First-principles data

| Crystal | Method | Result |
|---|---|---|
| interfacial Si diffusion step in Si(110)/SiO<sub>2</sub> (model A, -0.1% strain, path Si³⁺-O-Si⁴⁺, across #1, Si-O-Si = 125°) | HSE06 | E<sub>f</sub> (relative to the atom in c-Si) 3.39 eV; ΔE of the hop 0.08 eV; hopping barrier 0.112 eV |
| O on the Re(0001)-supported Ir monolayer with an interlayer of Rh | PET-MAD (a learned potential) | E<sub>ads</sub>(O) at 1/4 ML -3.26 eV; differential adsorption energy of oxygen on going from 1/4 to 1/2 monolayer -2.50 eV; E<sub>ads</sub>(O) from 1/2 to 1 ML -1.17 eV; ν(O–surface) at 1/4 ML coverage 490 cm^-1 |
| Σ = 7 (123) CSL boundary in molybdenum with S inserted at interstitial position 1 and a second S in place of the tightly packed Mo atom | r2SCAN (our DFT code, relaxing) | energy of segregation per defect -2.31 eV; excess volume per unit grain boundary area 1.33 Å; resistance-area product 1.319 fΩ m² |
| phosphorus impurity occupying germanium site 3 in plane 2, surrounded by 1 Ge and 3 Si, at an amorphous Ti<sub>0.33</sub>(Si,Ge)0.67 contact on Si<sub>0.5</sub>Ge<sub>0.5</sub> (sample 3) | PET-MAD (a learned potential, unrelaxed) | energy change on segregation from the bulk -0.459 eV |
| arsenic diffusing via Si⁰–Si³⁺–O at the SiO<sub>2</sub>/Si(111) interface strained by -7.0% (model A, entry 68: d(Si–Si) = 2.34 Å, ∠Si–O–Si = 148°) | PET-MAD (a learned potential) | E<sub>f</sub> (relative to the atom in c-Si) 2.88 eV; ΔE of the hop 1.34 eV |
| P in a void of the film (site 1, with 3 Ti and 6 Si as neighbours) at a contact of amorphous Ti0.50Si0.50 on Si, wide sample 1 | r2SCAN (VASP, relaxed) | energy change on segregation from the bulk 0.503 eV; n-SBH change 0.0137 eV; dopant-induced volume change 17.1 Å^3 |
| arsenic replacing silicon at site 2 (surrounded by 1 Ti and 4 Si) in atomic plane 2 of sample 26 of an amorphous Ti<sub>0.50</sub>Si<sub>0.50</sub> contact on silicon | a tunnelling model on r2SCAN (VASP, relaxed) | log10(contact resistivity in ohm-cm²) -9.39 |
| Ru (20-23) grain boundary with C at interstitial site 2 and substitutional S at the tight site | r2SCAN (our DFT code, relaxing) | energy of segregation per defect -1.11 eV; excess volume per unit grain boundary area 0.740 Å; resistance-area product 0.944 fΩ m² |
| boron impurity occupying germanium site 3 in plane 3, surrounded by 2 Ge and 2 Si, at an amorphous Ti<sub>0.50</sub>(Si,Ge)0.50 contact on Si<sub>0.5</sub>Ge<sub>0.5</sub> (sample 3) | r2SCAN (VASP, relaxed) | energy change on segregation from the bulk -0.104 eV; n-SBH change 0.426 eV; dopant-induced volume change -16.3 Å^3 |
| Σ5(310) grain boundary in Cu, second form, with S for its roomy atom | PET-MAD (a learned potential) | energy of segregation per defect -0.906 eV; excess volume per unit grain boundary area 1.05 Å |
| -2.7%-strained palladium (111) surface with adsorbed O atoms | PET-MAD (a learned potential) | E<sub>ads</sub>(O) at 1/4 ML -2.07 eV; differential adsorption energy of oxygen on going from 1/4 to 1/2 monolayer -1.29 eV; E<sub>ads</sub>(O) from 1/2 to 1 ML 0.22 eV; ν(O–surface) at 1/4 ML coverage 487 cm^-1 |
| a Σ3 twist (110) grain boundary in Co with its roomy atom taken out and its tight atom taken out | LDA (SIESTA, on a learned potential's structure, single-ζ) | resistance-area product 0.638 fΩ m² |
| +6%-strained copper (111) surface with adsorbed O atoms | HSE06 (VASP, free layers: 2, layers: 4) | E<sub>ads</sub>(O) at 1/4 ML -1.78 eV; differential adsorption energy of oxygen on going from 1/4 to 1/2 monolayer 0.0788 eV; E<sub>ads</sub>(O) from 1/2 to 1 ML 1.24 eV; work function change at 1/4 ML 0.92 eV |
| atom of gallium moving along Si(III)-O-Si(IV) bridge 5 (bridging angle 134°) at the model A interface between (001)-oriented silicon and SiO<sub>2</sub> | PET-MAD (a learned potential) | ΔE of the hop 3.15 eV; hopping barrier 3.25 eV |
| Σ7(123) iridium bicrystal interface with silicon incorporated interstitially at site 1 | r2SCAN | energy of segregation per defect -1.30 eV; excess volume per unit grain boundary area 0.667 Å |
| O<sub>2</sub> on 3/4 ML O/Al(111) | the mean of r2SCAN and BEEF-vdW | activation energy for O<sub>2</sub> dissociation 0.00 eV; reaction energy for dissociative O<sub>2</sub> adsorption -10.4 eV; Φ before O<sub>2</sub> adsorption 4.62 eV |